Calculated properties

r2SCAN+rVV10 predicts that a top Zn atom (originally bonded to 3 O) carrying 2 Cl and 2 PMe3 (the surface has 2 H on its O atoms) on bare wurtzite ZnO(10-10) (1.34 nm² cell) (remark: a state may be metastable) has a Bader charge of the Zn atom of 0.99 e, a total Bader charge of the ligands of -0.87 e, an outward displacement of the Zn atom of 2.34 Å, a length of the Zn atom's shortest bond to the surface of 1.93 Å and a number of the Zn atom's remaining bonds to the surface of 1.